Simulation summary

crystal & symmetry & system & functional & remark & result \\
\hline
reaction Hf(N(CH3)2)3Cp(g) + SiCl4(g) → HfSi(s) + 4 C2H4(g) + 3 HCN(g) + 4 HCl(g) & - & - & r2SCAN+rVV10//rev-vdW-DF2 & this method missed its lab check, putting depositions too far uphill & electronic energy change of the reaction, ΔE 12.23 eV; thermodynamic driving force as ΔG of reaction at 200 °C, each gas at 1 bar 4.78 eV; thermodynamic driving force as ΔG of reaction at 300 °C, each gas at 1 bar 3.42 eV; thermodynamic driving force as ΔG of reaction at 400 °C, each gas at 1 bar 2.07 eV \\
wurtzite gallium nitride & - & As-Fe pair (As_N–Fe_Ga), charge +1, spin 2, about C3v symmetry, nucleus: N with 4 Ga at 1.97 to 2.00 Å, 2.66 Å from the atom with the most spin & PBEsol on HSE06 geometries & may be spin-contaminated & ¹⁴N Fermi contact hyperfine constant 0.58 MHz; axial part b of the ¹⁴N hyperfine interaction (A∥ = a_iso + 2b) 0.27 MHz; ¹⁴N nuclear quadrupole coupling constant 0.29 MHz; net spin within the atom's Voronoi cell 0.015 electrons \\
reaction 1/2 [Cu(iPr-amd)]2(g) + 2 Al(CH3)3(g) → CuAl(s) + Al(iPr-amd)(CH3)2(g) + 1/2 CH2CCH2(g) + 5/2 CH4(g) & - & iPr-amd: N,N'-diisopropylacetamidinate & r2SCAN+rVV10//rev-vdW-DF2 & this method missed its lab check, putting depositions too far uphill & electronic energy change of the reaction, ΔE -3.01 eV; thermodynamic driving force as ΔG of reaction at 200 °C, each gas at 1 bar -3.51 eV; thermodynamic driving force as ΔG of reaction at 300 °C, each gas at 1 bar -3.62 eV; thermodynamic driving force as ΔG of reaction at 400 °C, each gas at 1 bar -3.72 eV \\
Ge4Se3S & P-1 & Pd on Ge's site, an ordered alloy, on the 2i site with 1 S + 2 Se neighbours at a mean 2.53 Å & r2SCAN+rVV10 & - & shortest Pd–S bond length, q = 0 2.44 Å; off-center distance of the Pd dopant, charge state 0 1.32 Å; shortest Pd–S bond length, q = -1 2.47 Å; off-center distance of the Pd dopant, charge state -1 1.33 Å; shortest Pd–Ge bond length, q = -2 2.50 Å; off-center distance of the Pd dopant, charge state -2 1.03 Å \\